First-principles data

compound, symmetry, system, method, remark, result
tetragonal (P42/nmc) Hf0.5Zr0.5O2 with La on 6.25% of the cation sites and compensating vacancies on 1.56% of the O sites, -, "clamped to the polar phase's (111) plane at +1% biaxial strain, in its own lowest orientation, one quasi-random Hf15Zr15La2O63 cell", HSE06 on r²SCAN+rVV10 geometries, "not checked against measurements; the tetragonal cell is distorted, and is tetragonal only on average", theoretical band gap (counting any defect levels) 5.57 eV
CHC(CH)NCH adsorbed on Si-terminated CoSi2(111), -, -, rev-vdW-DF2, -, adsorbate net charge from Bader charge analysis -2.09 e; adsorption-induced work function change at a coverage of one adsorbate per 1.12 nm² -0.40 eV; largest harmonic frequency of the adsorbed species 3079 cm⁻¹
"Sc,P-codoped polar orthorhombic Hf₀.₅Zr₀.₅O₂ (Pca2₁) with 3.12% Sc and 3.12% P on the cation sites", -, "at zero stress, single quasirandom Hf₁₅Zr₁₅ScPO₆₄ supercell without domain walls, tensor axes: 1 long axis, 3 along P (P = 0 in fluorite)", LDA, not checked against measurements, "d33 -2.5 pm/V; d31 -1.7 pm/V; d32 -2.4 pm/V; d15 -1.6 pm/V; d24 8.5 pm/V; clamped-film piezoelectric coefficient d33,f along c -3.95 pm/V"
structural model 2 of SiO₂ on (001)-oriented Si, -, "regular Si-Si bond with added H and NH2 (charge 0; 0.4 Å into the Si from the interface; nearest its centre are Si at 0.5 Å, O at 1.4 Å and O at 1.5 Å) in a stack", PBEsol on HSE06 geometries, atoms' shifts narrowly missed their lab check; one small model of the interface, "initial-state Si 2p binding energy shift due to the defect, for a single atom 0.5 Å from the defect centre -0.03 eV; initial-state O 1s binding energy shift due to the defect, for a single atom 1.4 Å from the defect centre -0.24 eV; initial-state O 1s binding energy shift due to the defect, for a single atom 1.5 Å from the defect centre 0.08 eV; initial-state Si 2p binding energy shift due to the defect, for a single atom 2.7 Å from the defect centre -0.12 eV; initial-state Si 2p binding energy shift due to the defect, for a single atom 2.9 Å from the defect centre 0.04 eV; initial-state Si 2p binding energy shift due to the defect, for a single atom 3.1 Å from the defect centre 0.15 eV"
amorphous AlF₃, -, "reaction Al* + 3 F* + 2 H2(g) → Al vacancy + AlH2F(g) + 2 HF(g) at a top Al atom (originally bonded to 5 F), 1.39 nm² surface cell", RPBE//r²SCAN+rVV10, r2SCAN+rVV10 missed its lab check on which materials etch; one site of one small amorphous model, overall ΔE per removed atom 5.52 eV
Al(100), -, -, PBEsol, -, workfunction 4.35 eV
"elementary step HCO* → CH* + O* on CoSi(100) (Co/Si termination, Si precoverage 13.7 nm⁻²)", -, surface cell area 1.17 nm², harmonic transition-state theory on rev-vdW-DF2, "this method missed its lab check on clean surfaces' barriers; the barrier may be far too high, as the path may not begin at the reactant's lowest pose", log10 of the backward rate constant in site⁻¹ s⁻¹ at 300 °C and unit coverages -8.8
alpha-quartz SiO₂, -, "substitutional arsenic on the silicon site (As_Si), ground-state configuration in each charge state", HSE06, not checked against measurements, "Ω_rel for q = +1 with E_F at the valence-band maximum -9.7 Å3; trace of the relaxation volume tensor for q = +1, E_F at the CBM 7.1 Å3; biaxial strain coefficient of the formation energy ((001) plane, tensile strain positive) in charge state +1, Fermi energy at the valence-band maximum 42 meV/%; strain derivative of the defect formation energy for uniaxial stress along [100] (tensile strain positive), charge state +1, E_F at the VBM, minimum over defect orientations 15 meV/%; formation energy change per unit tensile strain under [100] uniaxial stress, highest value over orientations, q = +1, E_F at the valence band maximum 23 meV/%"
free pair of neutral cobalt and bismuth atoms, -, "spin-polarized (unrestricted), lowest state found", scalar-relativistic ωB97M-V, unlike r2SCAN's, excess of α over β electrons at an interatomic distance of 1 Å 0.00; excess of α over β electrons at an interatomic distance of 1.6 Å 2; excess of α over β electrons at an interatomic distance of 2.2 Å 2
Br/Ge(100)-(2×1) with Br-Ge-Ge-Br dimers, -, "etch step (*Ge)2(*GeBr)GeBr + HBr(g) → (*Ge)(*GeBr)GeBr2 + *GeH (HBr breaking the Ge-Ge back bond), 1.28 nm² surface cell", transition-state theory on HSE06-D3(BJ)//r²SCAN+rVV10, r2SCAN+rVV10 missed its lab check on barriers; a higher saddle may lie on the way; a lower path may exist, "log10 of the elementary-step rate per free surface site in s⁻¹ from the gas at p = 1 Torr and T = 25 °C -22.8; log10 of the elementary-step rate per free surface site in s⁻¹ from the gas at p = 1 Torr and T = 250 °C -11.9; log10 of the elementary-step rate per free surface site in s⁻¹ from the gas at p = 1 Torr and T = 600 °C -5.9; log10 k (k in s⁻¹, reaction from the adsorbed state, 25 °C) -17.2; log10 k (k in s⁻¹, reaction from the adsorbed state, 250 °C) -5.0"
gaseous BH2(NMe3), -, name: dihydrido(trimethylamine)boron, ωB97M-V//ωB97X-D3(BJ), -, energy of the optimised cation relative to the vertically ionised molecule -0.61 eV
amorphous Si₃N₄ with surface densities of 4.3 NH₂ and 4.3 NH per nm², -, "(cyclopentadienyl)tris(dimethylamido)hafnium adsorbed on a full inhibitor layer of benzenethiol (bound by PhSH + NH2* → C6H5S* + NH3; 3.4 per nm²), supercell area 1.16 nm², p_gas = 10 Pa", transition-state theory on HSE06-D3(BJ)//r²SCAN+rVV10, not checked against measurements; one patch of a glass that a learned potential made; the slab has a lower form; with estimated vibrations, "log10 of the equilibrium fractional coverage by the intact molecule at 250 °C, ignoring reactions -8.6"
the reactant complex of the gas-phase oxidative addition Ru(dmbd)(CO)2 + NH3 → RuH(dmbd)(NH2)(CO)2, -, "singlet; dmbd: 2,3-dimethylbutadiene", ωB97X-D3(BJ), -, "entropy minus the summed entropies of the isolated reactants, all at 1 bar and 298 K -150.9 J/(mol K); net charge of the first reactant fragment from Hirshfeld population analysis -0.21 e"
electron-induced loss of a singly charged fluorine cation from gas-phase BF₂(OH₂) leaving neutral BF(OH₂) and 2 free electrons, -, -, r²SCAN-D4//ωB97X-D3(BJ), "not checked against measurements; a ligand is only loosely held, with no true bond", thermodynamic threshold energy at 0 K 22.98 eV
bare W(110), -, "C atom (bonded to 3 H and C; C-C 1.50 Å) of intact adsorbed acetone, coverage 0.88 per nm²", PBEsol ΔSCF on r²SCAN+rVV10 geometries, "its lab check passed, but had no case like this", binding energy E_b of the carbon 1s level with respect to the Fermi energy after calibration to one experimental line 284.59 eV
O_i in a-In-Ga-O (In:Ga = 2:1), -, -, HSE06 (relaxed in HSE06), "a learned potential made the glass; not checked against measurements, and a related check on crystals missed", standard deviation over sites of the effective correlation energy U 0.35 eV
"Si(100)-(2×1), with one F on each dimer atom", -, "etch step (*Si)CF3 + HF(g) → *SiF + CHF3(g) (HF breaking the last C-Si back bond; once the site has reacted with 2 F2; C in place of the reacting Si atom), 1.18 nm² cell", r²SCAN+rVV10, "its k-points omit Γ, so the gap may be too wide", vacuum-aligned HOMO level of the starting slab -6.85 eV; E_LUMO − E_vac of the slab before reaction -5.26 eV
"GaN:As (wurtzite, 2.08% of anion sites substituted)", -, "no external stress, supercell composition Ga₄₈N₄₇As", r²SCAN+rVV10, not checked against measurements, kt2 (electromechanical coupling) 1.5 %
the (100) twin boundary in monoclinic HfO2, -, -, PBEsol, not checked against measurements, grain boundary energy 0.066 J m-2
gas-phase reaction MoO2Br2 + cyclo[NHSiH2NHSiH2] → MoO(cyclo[NSiH2NHSiH2])(OH)Br2, -, second reactant: a molecular model of a silazane ring of two Si; surface modeled: silicon nitride, transition-state theory with Eckart tunneling on r²SCAN-D4//ωB97X-D3(BJ), not checked against measurements; a structure keeps a stray imaginary mode, log10 k_HPL at 100 °C (k in cm³/molecule/s) -27.0; log10 k_HPL at 200 °C (k in cm³/molecule/s) -24.7; log10 k_HPL at 300 °C (k in cm³/molecule/s) -23.1; log10 k_HPL at 400 °C (k in cm³/molecule/s) -21.9
sinoite (Si₂N₂O), -, "aluminum–aluminum defect pair (Al_Si–Al_Si), charge -1, C1 symmetry, atom: the defect's Al, with 1 O and 3 N as neighbours", r2SCAN, -, highest single-atom vibrational wavenumber with all other atoms frozen 592 cm⁻¹; Einstein wavenumber along the intermediate principal axis (all other atoms fixed) 526 cm⁻¹; single-atom vibrational frequency in the softest direction with all other atoms frozen 448 cm⁻¹
rutile TiO2 with 1 C for Ti in 8 formula units, -, "stress-free, space group Cm, the ideal rutile cell's axes a ≤ b, single domain at 0 K and fixed strain", r²SCAN+rVV10 with PBEsol's Born charges and ε∞, "this method missed its lab check; the cell is polar, so this may be a frozen ferroelectric's response; undoped rutile TiO2 comes out much too soft", min. principal dielectric constant (static) 55.9; middle eigenvalue of ε_static 75.9; ε_static (largest eigenvalue) 93.3
Ru, No. 194, "adsorbed H* on the (0001) facet, unreconstructed, with the A step (close-packed, with a square microfacet), on the vicinal (01-19) surface with terraces 10.5 Å wide on average, between A and B steps in turn, one H per 8.1 Å of step, with H at the step, in an fcc hollow, bonded to 1 Ru of the step's foot and 2 Ru of the terrace", PBEsol, -, z − z(unrelaxed step edge) -1.07 Å; lateral position relative to the bulk-terminated step edge (lower-terrace side positive) 3.13 Å; minimum H-Ru distance 1.86 Å
gaseous BH(AsH3)⁺, -, "doublet, rearranged, cation of: (arsine)hydridoboron", ωB97X-D3(BJ), -, Hirshfeld atomic charge of B 0.23 e; Hirshfeld spin population on the B atom 0.19